Task: estimate the r²SCAN+rVV10 shifted to the HSE06 gap result for C$_{12}$H$_{19}$O$_4$P in P2$_1$, monoclinic.
Answer: real part of the refractive index for E ∥ b at 589 nm 1.61, RI at 589 nm (vibration direction 28° from a) 1.64 and principal refractive index at 589 nm (axis inclined 18° to c) 1.70

Task: estimate the r²SCAN+rVV10 shifted to the HSE06 gap result for C$_{12}$H$_{10}$HgSe$_2$ in P2$_1$/c, monoclinic.
Answer: principal refractive index at 589 nm (axis inclined 13° to c) 2.06, real part of the refractive index for E ∥ b at 589 nm 2.08 and RI at 589 nm (vibration direction 26° from a) 2.35

Q: What does r²SCAN+rVV10 shifted to the HSE06 gap give for CsTlSnCl$_4$ in I4mm, tetragonal?
A: The real part of the refractive index at 589 nm with the electric field perpendicular to c is 2.46 and the refractive index at 589 nm for light polarized along c is 2.05.

Task: estimate the r²SCAN shifted to the HSE06 gap result for Sm$_3$SbO$_3$ in C2/m, monoclinic.
Answer: real part of the refractive index for E ∥ b at 589 nm 3.40, RI at 589 nm (vibration direction 12° from a) 2.93 and principal refractive index at 589 nm (axis inclined 41° to c) 3.28

Task: estimate the r²SCAN+rVV10 shifted to the HSE06 gap result for C$_{13}$H$_{13}$NOSe in P$\bar{1}$, triclinic.
Answer: RI at 589 nm (vibration direction 6° from a) 1.79, index of refraction at 589 nm along a principal axis tilted 28° from b 1.97 and principal refractive index at 589 nm (axis inclined 46° to c) 2.23

Q: What does r²SCAN shifted to the HSE06 gap give for KCrH$_4$ in P$\bar{1}$, triclinic?
A: The index of refraction at 589 nm along a principal axis tilted 27° from b is 1.73, the principal refractive index at 589 nm (axis inclined 52° to c) is 1.83 and the RI at 589 nm (vibration direction 7° from a) is 2.00.

Task: estimate the r²SCAN shifted to the HSE06 gap result for Ca$_2$ZrSnN$_4$ in P2/m, monoclinic.
Answer: refractive index at 589 nm for light polarized along c 2.67, refractive index along a* (λ = 589 nm) 2.92 and real part of the refractive index for E ∥ b at 589 nm 3.01

Task: estimate the r²SCAN+rVV10 shifted to the HSE06 gap result for KBiGeS$_3$ in P2$_1$/m, monoclinic.
Answer: RI at 589 nm (vibration direction 33° from a) 2.73, principal refractive index at 589 nm (axis inclined 50° to c) 2.97 and real part of the refractive index for E ∥ b at 589 nm 4.07